Simulation summary

Formula	Space group	Method	Result
Th2Mn3Al	R-3m	r²SCAN	mass density 8.75 g/cm^3; energy relative to the most stable decomposition products 9 meV per atom; cohesive energy E_c 4.35 eV atom⁻¹; Fermi-level density of states 0.92 per eV per atom
Ba2CrRuO6	P-6m2	r2SCANh	energy gap at the r²SCANh level 1.59 eV; offset of the lowest direct bandgap above the fundamental bandgap with the r2SCANh hybrid functional 0.01 eV